DFT-r2SCAN predicts that MgAl₂SiAs₄ [#82] has a density of 3.64 g/cm³, an energy above competing phases of 34 meV/atom and a cohesive energy of 3.62 eV/atom.
DFT-r2SCAN predicts that Au₂TlSb [#187] has a volume of 24.0 Å³ per atom.